Within transition-state theory on rev-vdW-DF2//r²SCAN+rVV10 (no better than guessing on published processes), the initial uptake of tricarbonyl(trimethylenemethane)ruthenium after the inhibitor ethanol (100 Pa; a full layer wherever it stays) on Co(0001) (clean) vs. a-SiO2 (4.1 OH nm⁻²) (precursor pressure of 10 Pa) (remark: this method missed its lab check on sticking probabilities; first steps on ideal surfaces, not a film's selectivity; one patch of a glass that a learned potential made; the reference surface relaxed to a lower form; the slab has a lower form; this approach missed its lab check on selectivity; uptake on Co(0001) is rough) is found to have a log10 of the ratio of the uptake rate on Co(0001) to that on SiO2 at 150 °C of -10.7.